DFT results

crystal & system & theory & remark & harmonic frequency ω [1/cm] \\
\hline
α-cristobalite SiO$_{2}$(101) slab bearing 4.9 single silanols (≡Si-OH) per square nanometer of surface & loss peak (mostly the O-H stretch of weakly hydrogen-bonded OH bonded to Si) in the infrared difference spectrum (after less before, reacting groups only, field normal to the surface, 20 cm-1 line width) of the step Si-O-H* + HfCl4 → Si-O-HfCl3* + HCl (earlier: SiCl4 binds at O-H and loses Cl as HCl, then H2O replaces the grafted group's Cl with OH, releasing HCl (three times)), 1.6 nm² cell & r²SCAN+rVV10 & such values missed their lab check in r2SCAN+rVV10; the product may have lower forms & 3757 \\